r2SCAN+U predicts that NbV3(PO4)6 (P1) has an elastic tensor component C45 of -0.4 GPa, an elastic tensor component C46 of 7.5 GPa and an elastic tensor component C56 of -4.0 GPa.
DFT (r2SCAN) predicts that CrRhPt (C2/m) has an elastic tensor component C44 of 89.1 GPa, an elastic tensor component C55 of 145 GPa, an elastic tensor component C66 of 144 GPa, an elastic tensor component C15 of -18.2 GPa, an elastic tensor component C25 of 15.8 GPa and an elastic tensor component C35 of -1.9 GPa.
DFT (r2SCAN) gives AgPdPt2O6 (Cmmm) an elastic tensor component C44 of 20.6 GPa, an elastic tensor component C55 of 50.1 GPa and an elastic tensor component C66 of 109 GPa.
r2SCAN+rVV10 predicts that As2SeS2 (P21/c) has an elastic tensor component C44 of 27.5 GPa, an elastic tensor component C55 of 21.0 GPa, an elastic tensor component C66 of 12.7 GPa, an elastic tensor component C15 of -6.8 GPa, an elastic tensor component C25 of -5.1 GPa and an elastic tensor component C35 of -5.5 GPa.